formula	system	functional	remark	adsorbate binding energy Eb (more negative = stronger binding) [eV]
BMe3 adsorbed on α-cristobalite SiO2(101) with 4.9 single silanols per nm²	molecularly adsorbed at 0.61 per nm²	rev-vdW-DF2//r2SCAN+rVV10	the same calculation in r2SCAN+rVV10 missed its lab check	-0.34